the gas-phase reaction Pt(CO)3(CNMe) → Pt(CO)2(CNMe) + CO (CNMe: methyl isocyanide) was studied in ωB97M-V//PBE0-D3(BJ) (remark: not checked against measurements), where its Gibbs energy change on reaction at 298 K and 1 bar equals -1 kJ mol⁻¹.